Calculated properties

r2SCAN+rVV10 run on C13H11FO4 (No. 2) finished: bulk modulus B0 = 13 GPa
DFT-r2SCAN run on La5Au3Al17 (I4mm) finished: bulk modulus B0 = 84 GPa
r2SCAN+rVV10 run on Bi3ScSe6 (No. 11) finished: bulk modulus B0 = 40 GPa
DFT-r2SCAN run on KLi2PS4 (No. 121) finished: bulk modulus B0 = 32 GPa
DFT-r2SCAN run on Mg4RhPtSi2 (No. 187) finished: bulk modulus B0 = 105 GPa
r2SCAN+rVV10 run on Ba2YScS5 (No. 36) finished: bulk modulus B0 = 54 GPa
r2SCAN+rVV10 run on BaYAgTe3 (No. 63) finished: bulk modulus B0 = 41 GPa
DFT-r2SCAN run on Pt6Ge2Si (No. 189) finished: bulk modulus B0 = 204 GPa
DFT-r2SCAN run on MgAlO(PO4) (No. 14) finished: bulk modulus B0 = 90 GPa
r2SCAN+rVV10 run on Y4BiS2 (Cmcm) finished: bulk modulus B0 = 81 GPa
DFT-r2SCAN run on Ba2SrGa2O6 (I4/mmm) finished: bulk modulus B0 = 113 GPa
DFT-r2SCAN run on MnAu3 (Pmmn) finished: bulk modulus B0 = 136 GPa